First-principles data

Within PBE0-D3(BJ), gaseous [IrCl(CO)2]2 is found to have a dipole moment of 0.05 D.

Within PBEsol (partly with r²SCAN force constants) + T-matrix and Boltzmann transport, the point defect B_i in bromellite (BeO) (charge +3, no free-carrier scattering, 1e20 defects/cm³) (remark: the same calculation in r2SCAN missed its lab check on dopants that give free carriers; the defect's scattering is probably a little low) is found to have a mean phonon-defect scattering rate (3 THz) of 0.90 ns⁻¹, a mean phonon-defect scattering rate (4 THz) of 4.5 ns⁻¹, a mean phonon-defect scattering rate (6 THz) of 100 ns⁻¹, a mean phonon-defect scattering rate (8 THz) of 92 ns⁻¹, a mean phonon-defect scattering rate (12 THz) of 180 ns⁻¹ and a mean phonon-defect scattering rate (16 THz) of 240 ns⁻¹.